Simulation summary

## outward diffusion of P at the Si-terminated tetragonal WSi2(112) surface, 1.2 P atoms/nm², from its most stable site up to 2.15 Å deep to that on the surface
r²SCAN+rVV10 on rescaled rev-vdW-DF2 geometries results
remark: not checked against measurements; a host atom moved far off its site; metastable, as a structure with a displaced host atom lies over 1 eV lower; the saddle leads to a state with a displaced host atom; not the effective barrier, as the route passes a lower minimum that would trap the atom
energy of the saddle point relative to the starting site (without zero-point energy): 0.18 eV

## bulkward diffusion of O at tetragonal-phase MoSi2(110) (Mo/Si termination), weakest-bound of 5 O adatoms per supercell (9.3 atoms/nm²), from its preferred subsurface site in the top 2.15 Å to its preferred site 2.15 to 4.3 Å below the surface, others still adsorbed
rev-vdW-DF2 results
remark: not checked against measurements; metastable, as a structure with a displaced host atom lies lower; the saddle leads to a state with a displaced host atom; not the effective barrier, as the route passes a lower minimum that would trap the atom
energy of the saddle point relative to the starting site (without zero-point energy): 2.65 eV

## F diffusion from a deeper to a shallower site at Ni/Si-terminated NiSi(111), a, b, c labelled so that b < a < c, 1.3 F atoms per square nanometre, from the lowest-energy site no deeper than 2.15 Å to the lowest-energy site on the surface
RPBE on rescaled rev-vdW-DF2 geometries results
remark: not checked against measurements; a host atom moved far off its site; metastable, as a structure with a displaced host atom lies lower; a whole plane shifted sideways, so it may depend on the slab's size; a lower minimum on the inner side makes the barrier from there higher; the saddle leads to a state with a displaced host atom; not the effective barrier, as the route passes a lower minimum that would trap the atom
energy of the saddle point relative to the starting site (without zero-point energy): -0.01 eV

## O out-diffusion at the N-terminated ε-TaN(10-11) surface, 1.2 O/nm², most stable site at 2.15–4.3 Å depth → most stable site at depth ≤ 2.15 Å
r²SCAN+rVV10 on rescaled rev-vdW-DF2 geometries results
remark: not checked against measurements; the saddle leads to a state with a displaced host atom; not the effective barrier, as the route passes a lower minimum that would trap the atom
energy of the saddle point relative to the starting site (without zero-point energy): 1.56 eV